Calculated properties

Crystal, Space group, Method, Remark, Formation energy per atom [eV/atom]
Na3CrO4, I-42m, GAM, doubtful: it includes the strain energy of another functional's geometry, -1.56